With r2SCAN, for the best-conducting or the mean polarisation, we obtain for Zr2Cd (I4/mmm) (remark: above a zero of ε1 at 1.16 eV that is too damped to count) an energy of the lowest plasmon for the best-conducting or the mean polarisation of 13.39 eV. Calculations on CuLaS2 (P21/c) with r2SCAN with the gap of HSE06, with independent particles yield a highest principal refractive index at 1310 nm of 2.84. Calculations on bismuth triazide (Bi(N3)3) (P-1) with r2SCANh (remark: without LO-TO splitting) yield a highest zone-center phonon frequency of 2242 cm⁻¹. With DFT (r2SCAN), we obtain for Al2GeMgN4 (Pmn21) a lattice thermal conductivity in its best direction at 300 K by the Boltzmann equation in r2SCAN of 90.51 W/(m K). With DFT (r2SCAN), we obtain for Ge4Ni4Sc3 (Immm) a formation energy of -0.76 eV per atom. With DFT (r2SCAN), we obtain for Ca2CdO4Sr (R-3m) (temperature: 300) a lattice thermal conductivity along c at 300 K by the Boltzmann equation in r2SCAN of 4.99 W/(m K). With r2SCAN+U, we obtain for K3Mn2O8 (R-3m) a bulk modulus of 33 GPa. With DFT (r2SCAN), we obtain for GeInPt (F-43m) a shear modulus of 22 GPa and a Young's modulus of 63 GPa. Calculations on NTiZr2 (P63/mmc) with G0W0 from r2SCAN yield a lifetime of electrons at 2 eV by G0W0 of 3.0 fs, an inelastic mean free path of electrons at 2 eV by G0W0 of 1.0 nm, an inelastic mean free path of electrons at 5 eV by G0W0 of 0.47 nm, a lifetime of holes at 2 eV by G0W0 of 1.9 fs and an inelastic mean free path of holes at 2 eV by G0W0 of 0.5 nm. With hybrid DFT (HSE06), we obtain for K3NaO8W2 (C2/c) a calculated band gap of 6.44 eV. Calculations on AgInTe4Zn2 (I-42m) with r2SCAN+rVV10 yield a lowest optical vibration at Γ of 40 cm⁻¹, a highest vibration at Γ, with the longitudinal shift of 193 cm⁻¹ and a polar coupling factor 1/ε∞ − 1/ε0 of 0.0257. Calculations on CuMnO6Te (Pc) (temperature: 300) with Boltzmann equation in the hybrid HSE06 (remark: without scattering by spins) yield a mean lattice thermal conductivity in HSE06 at 300 K of 12.96 W/(m K), a lattice thermal conductivity in its worst direction at 300 K by the Boltzmann equation in HSE06 of 10.70 W/(m K) and a ratio of the best direction's lattice thermal conductivity to the worst's at 300 K by the Boltzmann equation in HSE06 of 1.50.